Sc2PbSe4 in Pnma by r²SCAN+rVV10 (remark: without LO-TO splitting) → highest-frequency Γ mode without LO–TO splitting 292 1/cm
Be2Li3I7 in C2 by HSE06 → computed direct gap Eg^dir 4.76 eV, bandgap calculated with spin–orbit coupling (SOC) 4.41 eV
AlGaMgSe4 in I-4 by G₀W₀@r²SCAN → G0W0-corrected r2SCAN minimum direct band gap 3.92 eV, G₀W₀/r²SCAN gap difference Eg(direct) − Eg(fundamental) 0.00 eV
PbPd4Sb2As in Imm2 by r²SCAN+rVV10 → calculated density 9.99 g/cm3, decomposition energy (negative if stable) 10 meV atom⁻¹, E_coh 4.08 eV/atom, density of states at the Fermi level 0.38 per eV per atom
SrNa2SbH in Pmma by r²SCAN+rVV10 → largest principal effective mass of holes 1.77 m_e, vertical energy spacing from the valence band edge to the next band below 0.93 eV, minimum interband spacing to the next-higher band over near-edge electron states 0.29 eV, smallest energy separation to the next band among states near the valence band maximum 0.71 eV, energy separation between the CBM and the opposite-spin conduction band edge 0.00 eV, splitting between the spin-up and spin-down valence band maxima 0.00 eV
AlGaHfSi in I-4m2 by r²SCAN → enthalpy of formation -0.36 eV/atom
AcIF2 in R-3m by GGA-PBEsol → V/N 23.9 A^3/atom
Li3Y2IrI4 in R-3m by r²SCAN+rVV10 → plasma frequency anisotropy ωp,mid/ωp,min 4.7
Nb2Te in P4/mmm by r²SCAN+D4 → V/N 21.9 A^3/atom
Al5CrMoLi in P4/mmm by r²SCAN → magnetization M 0.00 μ_B/atom
SnYSbO6 in P312 by r²SCAN → electronic contribution to the dielectric constant from r2SCAN 3.67
bromine(I) chloride in Cmcm, nonmagnetic calculation by r²SCAN+rVV10 → computed direct gap Eg^dir 2.07 eV